GGA-PBE gives a vanadium-for-zirconium substitution in Zr2CrB2 (P4/mbm) (on 1 of 12 sublattice sites) (remark: not the ground state) an electronic density of states near the Fermi level (within about 0.4 eV) of 0.662 states/eV per atom, a spin polarization ratio near the Fermi energy of -26.75 % and a highest spin moment of any atom of 0.737 Bohr magnetons. PBEsol+D3(BJ) predicts that LiAlGe (F-43m) has an electronic density of states near the Fermi level (within about 0.4 eV) of 0.040 states/eV per atom. GGA-PBE gives As substituting for Te (next to 3 Re) in MoRe3S4Te4 (R3m) (1 in 8) (remark: doubtful: the average over energy may be far from the value at the Fermi level itself, and can even change the other way) an electronic density of states near the Fermi level (within about 0.4 eV) of 0.237 states/eV per atom. GGA-PBE predicts that As substituting for Si (site 5 of 6) in HfZrTi2Si8 (Cm) (1 in 16) has an electronic density of states near the Fermi level (within about 0.4 eV) of 0.344 states/eV per atom. GGA-PBEsol gives the (110) facet of tetragonal chromium monoboride (I41/amd) (4.1 Å thick layer) an electronic density of states near the Fermi level (within about 0.4 eV) of 0.697 states/eV per atom. GGA-PBE predicts that an O_i^{0} center in MgFeO2 (R-3m) (28 atoms per supercell) has an electronic density of states near the Fermi level (within about 0.4 eV) of 0.328 states/eV per atom, a spin polarization ratio near the Fermi energy of -76.46 %, a net spin magnetisation per cell of 30 Bohr magnetons and a highest spin moment of any atom of 3.674 Bohr magnetons. GGA-PBEsol predicts that Cd substituting for Zn in NaTl-type LiZn (Fd-3m) (1 in 16) has an electronic density of states near the Fermi level (within about 0.4 eV) of 0.323 states/eV per atom. vdW-DF-cx gives a Sb_Nb center in NbWSe4 (P-6m2) (on 1 of 4 sublattice sites) an electronic density of states near the Fermi level (within about 0.4 eV) of 0.288 states/eV per atom. DFT-LDA gives a W_Ta center in TiTaNbC3 (I4mm) (on 1 of 5 sublattice sites) an electronic density of states near the Fermi level (within about 0.4 eV) of 0.324 states/eV per atom. GGA-PBEsol gives MgScGe2 (Amm2) an electronic density of states near the Fermi level (within about 0.4 eV) of 0.459 states/eV per atom. GGA-PBEsol predicts that Ti3Zn3N (Fd-3m) has an electronic density of states near the Fermi level (within about 0.4 eV) of 0.706 states/eV per atom. r²SCAN+rVV10 gives F substituting for O in Ga2CO (R3m) (1 in 7) an electronic density of states near the Fermi level (within about 0.4 eV) of 0.074 states/eV per atom. DFT-LDA gives a B_i^{0} center in NaPt3B (P6/mmm) (30 atoms per supercell) an electronic density of states near the Fermi level (within about 0.4 eV) of 0.252 states/eV per atom. r²SCAN predicts that a Vac_Pb^{0} center in Ti2CdPb (I4/mmm) (32 atoms per supercell) has an electronic density of states near the Fermi level (within about 0.4 eV) of 0.909 states/eV per atom. DFT-LDA predicts that Li3Sb (Pm-3m) has an electronic density of states near the Fermi level (within about 0.4 eV) of 0.415 states/eV per atom. AM05 gives a Nb_Hf center (site 2 of 2) in Hf2Zr3TaN6 (P3m1) (x_Nb = 16.7%) an electronic density of states near the Fermi level (within about 0.4 eV) of 0.312 states/eV per atom. LAK predicts that Ti3V2Ge3 (P63/mcm) has an electronic density of states near the Fermi level (within about 0.4 eV) of 0.654 states/eV per atom. AM05 predicts that TiV3Al2C2 (P3m1) has an electronic density of states near the Fermi level (within about 0.4 eV) of 0.509 states/eV per atom. GGA-PBEsol gives a C_i^{0} center in ZnAl2 (P-3m1) (24 atoms per supercell) an electronic density of states near the Fermi level (within about 0.4 eV) of 0.324 states/eV per atom. r²SCAN+SOC predicts that YTh3P7Cl (P1) (dopants on nearby sites) (remark: doubtful: the average over energy may be far from the value at the Fermi level itself, and can even change the other way) has an electronic density of states near the Fermi level (within about 0.4 eV) of 0.053 states/eV per atom. GGA-PBEsol predicts that the (110) facet of MoB-type tungsten monoboride (5.5 Å thick layer) has an electronic density of states near the Fermi level (within about 0.4 eV) of 0.456 states/eV per atom. PW91 gives KAg (P4/mmm) an electronic density of states near the Fermi level (within about 0.4 eV) of 0.183 states/eV per atom. r²SCAN+D3(BJ)-ATM predicts that ThAu2Al2 (P4/nmm) has an electronic density of states near the Fermi level (within about 0.4 eV) of 0.392 states/eV per atom. GGA-PBEsol gives a Ga_In^{0} center (site 3 of 3) in ordered IrIn1.25Ga0.75 (P-43m) (48 atoms per supercell) an electronic density of states near the Fermi level (within about 0.4 eV) of 0.475 states/eV per atom.